DFT results

TaNiSe5 in Cmcm / r2SCAN+rVV10 / states at the Fermi level per eV per atom of its element (Ni 3d) 0.18 / states at the Fermi level per eV per atom of its element (Ta 5d) 0.11 / states at the Fermi level per eV per atom of its element (Se 4p) 0.23
YAg3Ga3 in P21/m / DFT (r2SCAN) / states at the Fermi level per eV per atom of its element (Y 4d) 0.70 / states at the Fermi level per eV per atom of its element (Ag 4d) 0.051 / states at the Fermi level per eV per atom of its element (Ga 4s) 0.048 / states at the Fermi level per eV per atom of its element (Ga 4p) 0.29
Hf2Ga3Al3 in Pmmm / DFT (r2SCAN) / states at the Fermi level per eV per atom of its element (Hf 5d) 0.66 / states at the Fermi level per eV per atom of its element (Ga 4s) 0.094 / states at the Fermi level per eV per atom of its element (Ga 4p) 0.23 / states at the Fermi level per eV per atom of its element (Al 3p) 0.19
Ni2FeS4 in Fd-3m / DFT (r2SCAN) / states at the Fermi level per eV per atom of its element (Ni 3d) 0.33 / states at the Fermi level per eV per atom of its element (Fe 3d) 0.62 / states at the Fermi level per eV per atom of its element (S 3p) 0.44
TiV5Ir2 in P-4m2 / DFT (r2SCAN) / states at the Fermi level per eV per atom of its element (Ti 3d) 0.51 / states at the Fermi level per eV per atom of its element (V 3d) 0.61 / states at the Fermi level per eV per atom of its element (Ir 5d) 0.22
La8Ge5Sb in I-4 / DFT (r2SCAN) / states at the Fermi level per eV per atom of its element (La 5d) 1.05 / states at the Fermi level per eV per atom of its element (La 4f) 0.075 / states at the Fermi level per eV per atom of its element (Ge 4s) 0.009 / states at the Fermi level per eV per atom of its element (Ge 4p) 0.10 / states at the Fermi level per eV per atom of its element (Sb 5s) 0.007 / states at the Fermi level per eV per atom of its element (Sb 5p) 0.068
PrYbSe3 in Cmcm / r2SCAN+rVV10 / states at the Fermi level per eV per atom of its element (Pr 5d) 0.015 / states at the Fermi level per eV per atom of its element (Yb 5d) 0.018 / states at the Fermi level per eV per atom of its element (Yb 4f) 1.11 / states at the Fermi level per eV per atom of its element (Se 4p) 0.11
LaSbOTe2 in P4/nmm / r2SCAN+rVV10 / states at the Fermi level per eV per atom of its element (La 5d) 0.004 / states at the Fermi level per eV per atom of its element (La 4f) 0.001 / states at the Fermi level per eV per atom of its element (Sb 5s) 0.007 / states at the Fermi level per eV per atom of its element (Sb 5p) 0.032 / states at the Fermi level per eV per atom of its element (O 2p) 0.001 / states at the Fermi level per eV per atom of its element (Te 5s) 0.001
BaLa5Sb6 in C2/m / r2SCAN+rVV10 / states at the Fermi level per eV per atom of its element (Ba 5d) 0.21 / states at the Fermi level per eV per atom of its element (La 5d) 0.17 / states at the Fermi level per eV per atom of its element (La 4f) 0.096 / states at the Fermi level per eV per atom of its element (Sb 5s) 0.002 / states at the Fermi level per eV per atom of its element (Sb 5p) 0.67
CaAg5Al7 in Imm2 / DFT (r2SCAN) / states at the Fermi level per eV per atom of its element (Ca 3d) 0.35 / states at the Fermi level per eV per atom of its element (Ag 4d) 0.047 / states at the Fermi level per eV per atom of its element (Al 3p) 0.24
CaTa4Se8 in R-3m / DFT (r2SCAN) / states at the Fermi level per eV per atom of its element (Ca 3d) 0.093 / states at the Fermi level per eV per atom of its element (Ta 5d) 1.28 / states at the Fermi level per eV per atom of its element (Se 4p) 0.16
K4Pu3HfTe8 in R-3m / r2SCAN+rVV10 / states at the Fermi level per eV per atom of its element (Pu 6d) 0.21 / states at the Fermi level per eV per atom of its element (Pu 5f) 2.33 / states at the Fermi level per eV per atom of its element (Hf 5d) 0.45 / states at the Fermi level per eV per atom of its element (Te 5s) 0.004 / states at the Fermi level per eV per atom of its element (Te 5p) 0.031